Computed values

We ran DFT-PBEsol on rhombohedral Al2 Ga6 P5 Sb3 (space group R3m, rhombohedral) and found that its compression modulus is 67 GPa.

When tetragonal tungsten manganese boride W$_{2}$MnB$_{2}$ (space group P4/mbm, tetragonal) is calculated with PBEsol+DMFT (remark: not the ground state), the maximum long-time d-shell magnetic moment in the paramagnetic phase is 1.838 Bohr magnetons and the largest instantaneous d-electron local moment is 2.479 Bohr magnetons.

We ran rMS-RPBEl on a (100) surface slab of Au1 Ge1 Te4 (roughly 10 angstroms thick, using the ordered phase's crystallographic axes) and found that its density of states within about 0.2 eV of the Fermi energy is 0.600 states/eV per atom.

We ran DFT-r2SCAN on tetragonal rubidium gold sulfide RbAuS$_{2}$(101) (space group P4/mbm, tetragonal) (thickness t = 14.5 Å) and found that its surface energy σ is 0.67 J m-2.

We ran GW (G0W0@r2SCAN) on argyrodite Li$_{6}$PO$_{5}$Cl and found that its theoretical widest band gap in the vicinity of the Fermi level is 8.539 eV and its theoretical gap between the highest occupied and lowest unoccupied levels is 8.539 eV.

When trigonal cadmium mercury selenide CdHg$_{5}$Se$_{6}$ (space group P31m, trigonal) is calculated with DFT-PBEsol, the G$_{H}$ is 13.92 GPa, the aggregate Young's modulus Y (VRH) is 38.28 GPa, the CdSe–HgSe mixing energy (P63mc endmembers as reference) is 2.199 meV atom⁻¹, the VRH Poisson's ratio is 0.375, the longitudinal sound velocity v$_{l}$ (polycrystalline) is 3.026 km/s and the v$_{t}$ (polycrystal) is 1.353 km/s.

When Pd substituting for Bi in Y2BiO2 (space group I4/mmm) (1 in 5) is calculated with vdW-DF (remark: doubtful: it includes the strain energy of another functional's geometry), the ΔE$_{sub}$ is 0.59 eV.

We ran DFT-PBEsol on tetragonal Cr-Fe compound Cr$_{2}$Fe$_{5}$ (space group I4/mmm, tetragonal) and found that its volume is 10.9 Å3/atom.

We ran r2SCAN+D3(BJ) on a free-standing 2D crystal of orthorhombic S1 Se1 W1 (space group Pnnm, orthorhombic) (3 layers thick) and found that its conduction band minimum below the vacuum level is 3.83 eV.

When hexagonal As1 Fe3 P2 Ti3 (space group P-62m, hexagonal) is calculated with mBEEF, the volume is 12.3 Å3/atom.

We ran AM05 on As substituting for S (next to 2 Mn and 1 Ta) in a sheet of TaMn2S6 (1 in 18) (remark: doubtful: the result may have an error that comes from the set-up or the analysis) and found that its work function Φ is 5.49 eV.

When the (110) surface of Fe5Co3PdNi (space group P4mm) (5.7 Å film) is calculated with DFT-HSE06, the density of states within about 0.2 eV of the Fermi energy is 0.231 states/eV per atom, the spin polarisation of the electronic states near the Fermi level is 1.22 % and the highest spin moment of any atom is 3.396 Bohr magnetons.

We ran SCAN on β-Ti3Au (space group Pm-3n) and found that its density of states within about 0.4 eV of the Fermi energy is 0.978 states/eV per atom.

When a neutral Al-on-Au antisite (Al$_{Au}$) (5-fold site) in tetragonal Ca-Au-Zn-Al compound Ca$_{2}$Au$_{3}$Zn$_{4}$Al (space group P-4m2, tetragonal) (30-atom supercell) is calculated with DFT-r2SCAN, the density of states within about 0.4 eV of the Fermi energy is 0.402 states/eV per atom.

When a neutral Se-on-P antisite (Se$_{P}$) in cubic N12 P6 Se1 Zn4 (space group I-43m, cubic) (46-atom supercell) is calculated with DFT (LDA), the total magnetic moment per cell is 1 Bohr magnetons and the highest spin moment of any atom is 0.199 Bohr magnetons.

We ran DFT-HSE06 on monoclinic Cs2 F4 O2 Os1(010) (space group C2/m, monoclinic) (thickness t = 9.5 Å) and found that its theoretical bandgap is 2.69 eV.

When Ge replacing N (Ge$_{N}$) in monoclinic C1 N2 Zn1 (space group C2, monoclinic) (1 out of 16) is calculated with DFT (LDA), the total magnetic moment per cell is 1 Bohr magnetons and the highest spin moment of any atom is 0.463 Bohr magnetons.

When tetragonal zirconium niobium nitride Zr$_{4}$NbN$_{4}$(100) (space group I4/m, tetragonal) (thickness t = 3.5 Å) is calculated with vdW-DF3-opt1, the density of states within about 0.2 eV of the Fermi energy is 0.880 states/eV per atom.

When Hg replacing Ag (Hg$_{Ag}$) in cubic Ag-Sn-Bi compound AgSnBi (space group F-43m, cubic) (1 out of 8) is calculated with DFT-r2SCAN, the lattice parameter a is 6.943 Å, the ⟨d⟩ from the doped site to its 8 NNs is 3.081 Å and the relative change in volume per atom is 1.687 %.

When rhombohedral Cd1 Se1 Te4 Zn4 (space group R3m, rhombohedral) is calculated with r2SCAN+SOC, the harmonic average of the effective mass of holes over crystal directions is 0.233 mₑ.

When the neutral Zn vacancy (V$_{Zn}$) in tetragonal Zr-Pd-Zn compound Zr$_{3}$Pd$_{2}$Zn (space group P4mm, tetragonal) (24-atom supercell) is calculated with DFT-r2SCAN, the density of states within about 0.4 eV of the Fermi energy is 0.802 states/eV per atom.

When monoclinic Be3 S1 Se2 (space group C2/m, monoclinic) is calculated with HSE06+D3, the mass density is 3.419 g/cc, the ⟨d$_{NN}$⟩ is 2.125 Å, the lattice parameter a is 6.163 Å, the b-axis lattice constant is 10.67 Å, the lattice parameter c is 6.410 Å and the angle β between the conventional lattice vectors a and c is 90.68 °.

We ran DFT (LDA) on K2NiF4-type Ca$_{2}$SiO$_{4}$(100) (thickness t = 3.6 Å) (remark: doubtful: it includes the strain energy of another functional's geometry) and found that its surface energy σ is 1.36 J m-2.

When trigonal Ta-Ti-Pt-Al compound Ta$_{3}$TiPt$_{2}$Al$_{6}$ (space group P3m1, trigonal) is calculated with DFT-PBEsol, the density of states within about 0.4 eV of the Fermi energy is 0.540 states/eV per atom and the Ta$_{2}$PtAl$_{3}$–Ti$_{2}$PtAl$_{3}$ mixing energy (P63/mmc endmembers as reference) is 6.920 meV atom⁻¹.